First-principles data

Al3ZnSr2(0 1 0) surface [Cm], 11.7 Å thick film
functional: r²SCAN
electron work function: 3.30 eV

Pb6S5Te(1 1 0) surface [P2/m], 11.0 Å thick film
functional: HSE06
computed minimum direct energy gap: 1.345 eV

BaTeS3 [Pnma], Cs substitutional on Ba (Cs_Ba), 1-in-8 replacement
functional: LDA
remark: doubtful: it includes the strain energy of another functional's geometry
energy of substitution: 3.24 eV

HfCu2S3(1 0 0) surface [P21/m], 12.1 Å thick film
functional: PBEsol
EA: 4.50 eV

YFrS2 [R-3m]
functional: HSE06
Voigt–Reuss–Hill shear modulus: 26.43 GPa
polycrystalline Young's modulus (Hill): 65.96 GPa
elastic tensor component C11: 82.60 GPa
elastic tensor component C12: 23.27 GPa
elastic tensor component C13: 23.02 GPa
elastic tensor component C33: 88.57 GPa

Al2InAsSb2 [P1], neutral O interstitial defect (O_i), 48-atom supercell, referenced to the pure elements
functional: SCAN
remark: doubtful: it includes the strain energy of another functional's geometry
E_f: -2.03 eV

PtAl4Si [R-3m], (10-10) surface, 7.3 Å film
functional: PBEsol
surface energy per unit area: 1.35 J m-2

Sc3Pt2Ga3 [P-62m], (10-10) surface, 6.1 Å film
functional: r²SCAN
avg. NN distance rNN: 2.669 Å
slab thickness between the outermost nuclei: 4.369 Å
shortest interatomic distance: 2.633 Å

Pd2CuIn [P3m1], (11-20) surface, 4.4 Å film
functional: HISS
computed energy band gap: 0.00 eV

In3Co [P42/mnm]
functional: LDA
remark: doubtful: it includes the strain energy of another functional's geometry
ΔHf: -0.03 eV atom⁻¹

zeta′-SnAu5, W substitutional on Au (W_Au) (next to 9 Au and 3 Sn), 1-in-20 replacement
functional: PBEsol
unit-cell edge length a: 5.084 Å
lattice constant c: 14.33 Å
mean dopant-site bond length (CN = 12): 2.895 Å
volumetric strain based on volume per atom: -0.346 %

AlGaZn3N4 [Cc], neutral missing N atom (v_N) (site 1 of 4), 36-atom supercell
functional: Hartree-Fock
net spin magnetisation per cell: 1 Bohr magnetons
maximum local spin moment: 0.056 Bohr magnetons

TaVC2 [P4mm], neutral Ta antisite on the vanadium site (Ta_V) (site 3 of 3), 48-atom supercell
functional: r²SCAN
mean outward relaxation of the nearest neighbours around the defect: 0.032 Å
max. displacement of host atoms: 0.038 Å

Al2CoFe [P4/mmm], Zn substitutional on Al (Zn_Al), 1-in-16 replacement
functional: PBEsol+DMFT
largest lasting magnetic moment of any d shell in the paramagnetic regime: 0.684 Bohr magnetons
maximum equal-time d-shell moment: 1.750 Bohr magnetons

WTa3Se8, neutral missing Se atom (v_Se) (site 3 of 4) in a sheet, 36-atom supercell
functional: HSEsol
remark: doubtful: a label or description may not fit the structure that was computed
electron work function: 5.66 eV

wurtzite GaP [P63mc], V substituting for Ga, 1 in 18
functional: HSE06
energy of substitution: 0.19 eV